Q: What does r²SCAN+rVV10 give for the reaction SiH4(g) → SiH3* + H* (dissociative adsorption; SiH3 goes to the Ge atom and H to the Sn atom) at the two atoms of one dimer (bare Ge and bare Sn) on otherwise hydrogen-terminated Ge(001) 2x1 surface (surface supercell of 2.56 nm²)?
A: The transition-state interatomic distance of the Si–Ge bond made in the reaction is 2.97 Å, the transition-state interatomic distance of the H–Sn bond made in the reaction is 1.85 Å, the TS bond length of the Si–H bond that is cleaved is 2.05 Å and the lower bound on the size of the imaginary frequency along the reaction coordinate at the TS is 473 cm^-1.

Task: estimate the r²SCAN+rVV10 result for the reaction SiH2Cl2(g) + H* → SiHCl2* + H2(g) (exchange with a surface group; the two bonds swap partners) at a surface Ge atom on hydrogen-terminated Ge(001)-2×1 surface (surface supercell of 2.56 nm²).
Answer: transition-state interatomic distance of the Si–Ge bond made in the reaction 2.75 Å, transition-state interatomic distance of the H–H bond made in the reaction 1.22 Å, TS bond length of the Si–H bond that is cleaved 1.64 Å, TS bond length of the Ge–H bond that is cleaved 1.82 Å and lower bound on the size of the imaginary frequency along the reaction coordinate at the TS 1048 cm^-1